Within HSE06 ΔSCF on r2SCAN geometries, an O atom (neighbours Zn at 1.92 Å (which has 5 O), Zn at 1.97 Å (4 O), In at 2.02 Å (5 O); 3.97 Å from the defect) at an O vacancy holding one H (charge -1; as H on metal; the missing O was bonded to 1 In, 1 Ga and 1 Zn; nearest metals Zn at 1.5 Å, Ga at 2.0 Å, In at 2.8 Å, In at 3.2 Å and Ga at 3.3 Å) in amorphous InGaZnO4 (cooled at 270 K/ps) (remark: not checked against measurements; a learned potential made the glass; it may ionize in a larger cell; metals trap two of the electrons, and in HSE06 such forms are almost never as stable as charge +1; without the cell's charged background, about 0.2 eV higher per unit of positive charge) is found to have a core-level O 1s binding-energy shift (relative to its element's mean in the defect-free film) of -0.70 eV.

An O atom (of a hydroxyl; neighbours Zn at 2.04 Å (which has 5 O), Zn at 2.09 Å (4 O), In at 2.15 Å (6 O); H at 1.028 Å; 1.03 Å from the defect) at interstitial H (charge +1; as a hydroxyl; nearest metals Zn at 2.5 Å, Zn at 2.7 Å, In at 2.7 Å, Zn at 2.7 Å and Ga at 2.8 Å) in amorphous oxide with a metal composition of In:Ga:Zn = 1:3:6 was studied in r2SCAN ΔSCF (remark: a learned potential made the glass; includes a lasting rearrangement of the glass; without the cell's charged background, about 0.2 eV higher per unit of positive charge), where its core-level O 1s binding-energy shift (relative to its element's mean in the defect-free film) equals 0.47 eV.